According to constrained RPA (on r2SCAN's bands without spin), Mg<sub>2</sub>RuO<sub>4</sub> in P4<sub>1</sub>22, No. 91 (bands: r2scan) has a cRPA Hubbard U for the frontier d bands of 3.2 eV, a Hund's exchange J<sub>H</sub> of the frontier d bands from constrained RPA of 0.30 eV, a correlation strength U/W of the frontier d bands from constrained RPA of 2.08 and an interionic electron-transfer cost normalised to the hopping-induced spread of the orbitals of 1.42.
According to constrained RPA (on r2SCAN's bands without spin), Ca<sub>6</sub>NbO<sub>8</sub> in Fm-3m, No. 225 (bands: r2scan) has a cRPA Hubbard U for the frontier d bands of 3.0 eV, a Hund's exchange J<sub>H</sub> of the frontier d bands from constrained RPA of 0.23 eV, a correlation strength U/W of the frontier d bands from constrained RPA of 4.01 and an interionic electron-transfer cost normalised to the hopping-induced spread of the orbitals of 3.47.